Simulation summary

At the PBEsol level, rhombohedral Al3 As5 In2 in R3m shows a harmonic mean of the directional hole effective masses of 0.133 m0. According to PBE, hexagonal Ag1 Na2 Sn1 in P6$_3$/mmc (+1.5% uniaxial strain parallel to [0001]) has a V/N of 27.0 A^3/atom. According to optB88-vdW, CsCl-type YZn (remark: doubtful: the average over energy may be far from the value at the Fermi level itself, and can even change the other way) has a density of states N(E) averaged over approximately E$_F$ ± 0.2 eV of 1.177 states/eV per atom. According to PBE, tetragonal Ge1 O8 Si1 Zn4 in I$\bar{4}$ has an effective mass of electrons of 0.29 m0. According to SevenNet-l3i5 (machine-learned potential), rhombohedral N1 O1 Zr2 in R$\bar{3}$m (under 5 GPa) has a V/N of 12.1 A^3/atom. At the PBEsol+D3(BJ) level, tetragonal Ga1 In1 N2 in P4/mmm (under 10 GPa) shows a V/N of 10.5 A^3/atom. At the PBE level, monoclinic Hf1 O8 Ti2 V1 in Cm ((001) biaxial strain, ε = +1.5%) shows a net magnetic moment μ of 0.08 μ_B/atom. According to PET-OMat-S (machine-learned potential), rhombohedral Al1 B1 Ga2 N4 in R3m has a lowest optical-branch frequency at the BZ center (negative for an imaginary mode) of 102.7 cm^-1. According to PBE, Ba3SnTi2O9 in P4/mmm has a V/N of 13.5 A^3/atom. At the PBE level, monoclinic Ag1 Al5 Au1 Cu3 in Cm ((100) biaxial strain, ε = -3%) shows a density of states N(E) averaged over approximately E$_F$ ± 0.2 eV of 0.223 states/eV per atom, an E$_{strain}$ of 18.16 meV per atom and a ⟨σ$_∥$⟩ (tension positive) of -6.441 GPa. According to PBEsol, Cu2InGaO4 in P2/m has a V/N of 12.3 A^3/atom. According to LDA, a 2D slab of Ge1 S4 Sn1 (using the SnGeSe$_4$ cell parameters) has an ionization potential (IP) of 7.18 eV. According to PBEsol+D3(BJ), K2NiF4-type barium orthoplumbate (+1.8% [001]/[110] shear strain) has a calculated direct gap E$_g$,dir of 1.552 eV. At the PBE level, tetragonal Gd1 Na1 O2 in I4$_1$/amd ((001) biaxial strain, ε = +3%) shows an ε$_⊥$ (normal to the (001) plane) of -3.487 %. According to PBEsol, SnGe3 in P-3m1 (+1.5% biaxial strain in the (0001) plane) (remark: without LO-TO splitting) has a highest Γ-point phonon frequency of 264 cm^-1. According to PBE, monoclinic As2 Au1 Co1 S2 in P2$_1$ ((010) biaxial strain, ε = +3%) has a maximum first-shell bond length around arsenic of 2.698 Å and an ε$_⊥$ (normal to the (010) plane) of -2.049 %.